Computed values

PBEsol run on NiAl3 in C2/m, +2% uniaxial strain along [100], other dimensions held finished: calculated band-gap energy = 0.00 eV [observed: unstrained NiAl3 (Pnma): band gap = 0 eV (metallic, no gap)]
PBEsol+D3(BJ) run on LaCuAl2Ga in I4mm, -1.5% biaxial strain in the (001) plane finished: N(E) within ~0.2 eV of E_F = 0.265 states/eV per atom, strain-induced change in total energy = 3.536 meV per atom, average of the two in-plane principal stresses (tension taken as positive) = -2.078 GPa
rSCAN run on CaCu2In in Fm-3m finished: E_form = -0.15 eV atom⁻¹
HISS run on CsFeF6 in R-3m finished: orientationally averaged effective hole mass (harmonic average) = 5.714 m₀, Voigt–Reuss–Hill shear modulus = 5.21 GPa, VRH-averaged elastic modulus E = 13.67 GPa, elastic constant C11 = 21.46 GPa, elastic constant C12 = 8.75 GPa, elastic constant C13 = 5.83 GPa
HISS run on CaNiAgSi2 in F222 finished: V/N = 17.0 Å³/atom
MACE-MPA-0 (machine-learned potential) run on SrPtSO6 in P312 finished: V/N = 13.0 Å³/atom
PBEsol run on TaSiP in P4/nmm finished: bulk modulus = 190 GPa
r²SCAN run on Cs2Be2PAs in P-6m2 (remark: doubtful: two programs disagree under PBEsol) finished: lattice thermal conductivity κ_L along c at 300 K = 2.502 W m⁻¹ K⁻¹
OFR2 run on Zr4CN in I-4m2 finished: calculated band-gap energy = 0.00 eV
r²SCAN run on NaAgCdS2 in P3m1 finished: crystal density = 4.690 g/cm³, ⟨d_NN⟩ = 2.631 Å, lattice parameter along the a axis = 4.230 Å, lattice constant c = 7.025 Å, average distance from the Ag site to its 3 nearest neighbors = 2.493 Å
r²SCAN run on Sn4SiGe5 in Imm2, -2% biaxial strain in the (010) plane finished: largest Si–ligand distance in the first coordination shell = 2.475 Å, out-of-plane strain normal to (010) = 1.388 %
r²SCAN run on AgPdH3 in P63/mmc finished: bulk modulus = 78 GPa
MACE-MPA-0 (machine-learned potential) run on Sr2SnO4 (strontium orthostannate) in Cmce (remark: without LO-TO splitting) finished: highest phonon wavenumber at q = 0 (without LO–TO splitting) = 705 1/cm
r2SCAN+SOC run on HfV3Si2C2 in P3m1 finished: V/N = 12.2 Å³/atom
PBEsol run on Mg3Hg2ZnS6 in P3m1 finished: elastic constant C13 = 43.08 GPa, elastic constant C33 = 100.3 GPa, elastic constant C44 = 15.72 GPa, ν_H = 0.364, v_L (polycrystal) = 4.381 km/s, transverse elastic wave velocity in the polycrystal = 2.028 km/s
HSEsol run on Ta2PtPd in Cmmm finished: transverse elastic wave velocity in the polycrystal = 2.567 km/s, θ_D^el = 341.5 K
MACE-MPA-0 (machine-learned potential) run on LuAlSi2O7 in C2 finished: E_form = -3.22 eV atom⁻¹
MACE-MPA-0 (machine-learned potential) run on La3FeBi in R3m, +1% biaxial strain in the (0001) plane finished: strain-induced change in total energy = 1.761 meV per atom, average of the two in-plane principal stresses (tension taken as positive) = 0.925 GPa
optPBE-vdW run on AuZn2AlTe4 in I-42m finished: orientationally averaged effective hole mass (harmonic average) = 0.145 m₀, Voigt–Reuss–Hill shear modulus = 19.33 GPa, VRH-averaged elastic modulus E = 50.64 GPa, elastic constant C11 = 60.94 GPa, elastic constant C12 = 35.83 GPa
WC run on NaCa2AsO in P4/mmm finished: calculated band-gap energy = 0.90 eV
r²SCAN run on Ta2O5 in Pmmn, +3% biaxial strain in the (001) plane finished: highest zone-center phonon frequency of the computed cell = 890.7 1/cm, strain-induced change in total energy = 39.46 meV per atom, average of the two in-plane principal stresses (tension taken as positive) = 14.71 GPa
TM run on CoRhFeGa in Pmmm finished: V/N = 12.4 Å³/atom
HSE06 run on RbOsF6 in R-3, on the lattice of KOsF6 finished: net magnetization = 0.38 μB per atom
LDA run on Sc3SiN in P4/mbm finished: V/N = 15.5 Å³/atom